First-principles data

DFT (r2SCAN) predicts that Th5Ge4As (I4/m) has a R(450 nm) of 42 %, a R(550 nm) of 41 %, a R(633 nm) of 40 % and a R(650 nm) of 40 %.
DFT (r2SCAN) gives monoclinic YPdSi3 (P2/m) a R(450 nm) of 49 %, a R(550 nm) of 49 %, a R(633 nm) of 50 % and a R(650 nm) of 50 %.